DFT results

WO2Cl2 adsorbed on Si-terminated tetragonal WSi2(112) precovered with 4.8 CH3 per nm², 1.24 nm² cell
functional: rev-vdW-DF2
remark: the surface itself rearranges; the layer rearranges into a higher form than its reference, and a lower one may exist
shortest bond from adsorbate W to surface W: 2.52 Å
shortest bond from adsorbate W to surface Si: 2.75 Å
shortest bond from adsorbate O to surface Si: 1.70 Å
longest W-Cl bond length within the adsorbate: 2.35 Å
longest W-O bond length within the adsorbate: 1.95 Å